First-principles data

Task: estimate the GFN1-xTB (tight binding) result for GeSi11 [Pmm2] (+1% uniaxial strain along [010]).
Answer: minimum optical phonon frequency ω_min at the Γ point (imaginary modes negative) 79.96 cm^-1

Task: estimate the PBEsol result for α-Pt2Si ((001)-plane biaxial strain: -0.5%).
Answer: minimum optical phonon frequency ω_min at the Γ point (imaginary modes negative) 134.6 cm^-1